Q: What does HSE06 give for the (101) surface plane of tetragonal RuVNb4 [P4/mmm] (slab thickness = 9.0 Å)?
A: The calculated bandgap is 0.00 eV.